DFT results

Calculations on the reaction cyclo[CH(CH(CH3)2)CH2CH2CH(CH3)CH2CH2]* → cyclo[C(CH(CH3)2)CH2CH2CH(CH3)CH2CH2]* + H* on Ru(10-15) with RPBE//rev-vdW-DF2 (remark: the reactant is unbound in this method, so this means little) yield an E_a from the adsorbed reactant of 0.96 eV.